Calculated properties

r2SCAN+SOC gives Ta-site vanadium (13-fold site) in Ta₃Mn (space group P4/mmm) (1 out of 24) a mean density of states in a window of roughly ±0.4 eV centred on E_F of 0.685 states/eV per atom.
DFT-r2SCAN predicts that the (100) surface of La₂GeS₅ (space group Pbam) (11.6 Å slab) has an average nearest-neighbor distance ⟨d_NN⟩ of 2.584 Å, a film thickness t from the outermost nuclear positions of 10.58 Å and a min. internuclear distance of 2.279 Å.
optPBE-vdW predicts that the (100) surface of Ga₃Al₂P₃Sb₂ (space group Imm2) (8.1 Å slab) has a valence band maximum below the vacuum level of 5.30 eV.
r2SCAN+D4 gives the V(P)[0] defect (site 1 of 2) in ordered AlP₀.₆Sb₀.₄ (space group Imm2) (50-site supercell, all Δμ = 0 relative to the elemental phases) (remark: doubtful: it includes the strain energy of another functional's geometry) an energy of formation of 4.16 eV.
DFT-r2SCAN predicts that the (110) surface of ZnAl (space group P4/mmm) (6.0 Å slab) has a surface formation energy of 1.06 J m⁻².
PET-MAD-S 1.6 (machine-learned potential) gives Ca4Ru4BC3 (space group I4mm) an enthalpy of formation of -0.12 eV/atom.
rVV10 gives the P(Se) defect (next to 2 Pb and 3 Sn) in PbSnSSe (space group Cm) (1 out of 6) a substitution energy E_sub of 1.66 eV.
DFT-PBEsol gives Ca₃CuN₂O (space group P4/mmm) a cell volume per atom of 14.5 Å3/atom.
DFT-r2SCAN gives the Co(W) defect in CaWO₄ (space group C2/c) (1 out of 4) a substitution energy E_sub of 8.97 eV.
DFT-PBEsol gives the Ge(Al) defect in Sr₂CaPt₇Al₂ (space group C2/m) (1 out of 6) a mean density of states in a window of roughly ±0.4 eV centred on E_F of 0.389 states/eV per atom.
DFT-r2SCAN gives the (010) surface of HfFeB₄ (space group Cmmm) (9.0 Å slab) an average nearest-neighbor distance ⟨d_NN⟩ of 1.914 Å, a film thickness t from the outermost nuclear positions of 7.731 Å and a min. internuclear distance of 1.708 Å.
BLYP gives CdHg₅S₂Se₄ (space group P1) (remark: doubtful: it includes the strain energy of another functional's geometry) an enthalpy of formation of -0.32 eV/atom.
DFT (LDA) gives the I(Se) defect (site 2 of 3) in monoclinic Ga₂Se₃ (1 out of 30) (remark: doubtful: it includes the strain energy of another functional's geometry) a substitution energy E_sub of 1.21 eV.
DFT-r2SCAN predicts that Ba₂TeH₂ (space group I4/mmm) has a B_0 of 32 GPa.
DFT-r2SCAN gives the Sn(Sb) defect (site 3 of 6) in InAl₅Sb₆ (space group Pm) (Sn doping level: 16.7%) a computed largest energy gap near the Fermi level of 0.781 eV and a computed ε(lowest unoccupied) − ε(highest occupied) of 0.000 eV.
r2SCAN+SOC predicts that a neutral W vacancy in WAl3 (space group Pmm2) (32-atom cell) has a mean density of states in a window of roughly ±0.4 eV centred on E_F of 0.276 states/eV per atom.